When the reaction O-H* + Si2Cl6 → O-Si(SiCl3)Cl2* + HCl on amorphous SiO2 with 4.1 OH per nm² (1.45 nm² cell, gas at 10 Pa) is calculated with transition-state theory on rev-vdW-DF2//r²SCAN+rVV10 (remark: not checked against measurements; one patch of a glass that a learned potential made; the slab has a lower form), the Arrhenius activation energy for product desorption into the gas phase at 250 °C is 0.29 eV and the log10 of the desorption rate constant of the gaseous product in s⁻¹ at 250 °C is 12.3.
We ran transition-state theory on HSE06-D3(BJ)//r²SCAN+rVV10 on the reaction Ru(tmm)(CO)3 → Ru(tmm)(CO)2* + CO (Ru(tmm)(CO)3 = tricarbonyl(trimethylenemethane)ruthenium) at a full inhibitor layer of hexafluoroacetylacetone (enol) (bound by Hhfac + NH2* → C5HO2F6* + NH3; 1.7 per nm²), less one molecule per cell, on amorphous Si3N4, surface groups: 4.3 NH2/nm² + 4.3 NH/nm² (cell footprint 1.16 nm², gas pressure set to 10 Pa) (remark: not checked against measurements; its edge-sharing tetrahedra may be unusually reactive; one patch of a glass that a learned potential made; the slab has a lower form; with estimated vibrations) and found that its Arrhenius activation energy for product desorption into the gas phase at 250 °C is 0.15 eV and its log10 of the desorption rate constant of the gaseous product in s⁻¹ at 250 °C is 12.8.